Calculated properties

- ordered Cd0.8Hg0.2Se0.4Te0.6 [R3m, rhombohedral], (010)-oriented surface, 9.0 Å slab: PBEsol+D3(BJ) electron affinity 4.1 eV
- YAsS [Pnma, orthorhombic], (010)-oriented surface, 7.5 Å slab: PBEsol electron affinity 4.4 eV
- Te2As2Se, neutral antisite tellurium on the selenium sublattice (TeSe) in a sheet, 60-atom host supercell: HISS electron affinity 4.0 eV
- In2STe2 [Imm2, orthorhombic], (100)-oriented surface, 4.4 Å slab: HSE12 electron affinity 3.4 eV
- Lu2Te3 (lutetium sesquitelluride) [Fddd, orthorhombic], (010)-oriented surface, 11.9 Å slab: PBEsol electron affinity 4.4 eV
- PbClI [P3m1], sheet, 4 layers: LDA (remark: doubtful) electron affinity 4.2 eV
- AcHO2 [P21/m, monoclinic], (100)-oriented surface, 8.7 Å slab: PBEsol electron affinity 1.5 eV
- BiSbSeTe2, free-standing 2D crystal: PBEsol electron affinity 4.5 eV
- GaBAs2 [P3m1, trigonal], (11-20)-oriented surface, 11.0 Å slab: PBEsol+D3(BJ) electron affinity 4.1 eV
- BiSbSTe2, free-standing 2D crystal: PBEsol electron affinity 4.4 eV
- ScSiSe3, free-standing 2D crystal: PBEsol electron affinity 4.9 eV
- CsVO3 (cesium vanadium trioxide) [Pbcm, orthorhombic], (010)-oriented surface, 18.2 Å slab: PBEsol electron affinity 3.1 eV
- SrPtO3 [R-3, rhombohedral], (11-20)-oriented surface, 8.3 Å slab: PBEsol electron affinity 3.8 eV
- NaAlI4 [I-4], (100) surface, 10.7 Å film: HISS+SOC electron affinity 2.2 eV
- InPbClI2, tellurium-on-iodine substitution (TeI) in a sheet, 25% Te-doped: TASK (remark: doubtful) electron affinity 4.3 eV
- Pb4SnS5 [C2/m, monoclinic], (110)-oriented surface, 7.8 Å slab: PBEsol electron affinity 3.7 eV
- CsIrS2 [P63/mmc, hexagonal], (11-20)-oriented surface, 9.4 Å slab: r2SCAN+D3(BJ) electron affinity 2.3 eV
- rutile magnesium difluoride, (110)-oriented surface, 16.4 Å slab: r2SCAN+D4 electron affinity 2.3 eV
- PbZrF6 [Cmme], (110) surface, 12.5 Å film: vdW-DF-C09 electron affinity 3.3 eV
- NaAlSe2 [I-42d, tetragonal], (110)-oriented surface, 4.7 Å slab: MVS electron affinity 2.1 eV
- BaNiO2 [Cmcm], (100) surface, 11.3 Å film: r2SCAN+rVV10 electron affinity 2.6 eV
- MgHgI2 [R-3m], (11-20) surface, 12.3 Å film: LDA electron affinity 3.7 eV
- Ca2MnI6, free-standing 2D crystal: HSE06 electron affinity 2.8 eV
- Zr2N2O [I4/mmm], (101) surface, 11.3 Å film: vdW-DF2 electron affinity 3.2 eV